First-principles data

The (100) surface of CrV2Ti (Immm) was studied in r2SCAN meta-GGA, where its electron work function equals 3.7 eV.
Within r2SCAN meta-GGA, the (211) surface of Eu2RhH6 (Fm-3m) is found to have an electron work function of 2.5 eV.
Within r2SCAN meta-GGA, the (010) surface of Cs2Au4Cd5 (Fmmm) is found to have an electron work function of 2.3 eV.
Within r2SCAN meta-GGA, the (001) surface of PdHfLi (P4/nmm) is found to have an electron work function of 2.5 eV.
Within r2SCAN meta-GGA, the (101) surface of CuRh2Pr2 (C2/c) is found to have an electron work function of 3.2 eV.
Within r2SCAN meta-GGA, the (111) surface of CoTa2 (I4/mcm) (NSP calculation) is found to have an electron work function of 4.3 eV.
The (210) surface of Heusler InTiCu2 was studied in r2SCAN meta-GGA, where its electron work function equals 4.2 eV.
The (110) surface of TlDy3S (Pnma) was studied in r2SCAN+rVV10, where its electron work function equals 3.1 eV.
Within r2SCAN meta-GGA, the (211) surface of AlInSc2 (Fm-3m) is found to have an electron work function of 3.5 eV.
The (111) surface of Fe20Nb3B6 (Fm-3m) was studied in r2SCAN meta-GGA, where its electron work function equals 4.3 eV.
The (210) surface of Ni3Si (Pm-3n) (no spin) was studied in r2SCAN meta-GGA, where its electron work function equals 4.9 eV.
The (001) surface of Al4InRh5 (P4/mmm) was studied in r2SCAN meta-GGA, where its electron work function equals 3.8 eV.
Within r2SCAN meta-GGA, the (110) surface of FeIrO4 (I41md) is found to have an electron work function of 6.4 eV.
Within r2SCAN meta-GGA, the (11-20) surface of Al3Ru2 (P-3m1) is found to have an electron work function of 4.7 eV.
Within r2SCAN meta-GGA, the (100) surface of B1 holmium monosulfide is found to have an electron work function of 2.3 eV.
Within r2SCAN meta-GGA, the (10-11) surface of CuAs (P63/mmc) is found to have an electron work function of 5.0 eV.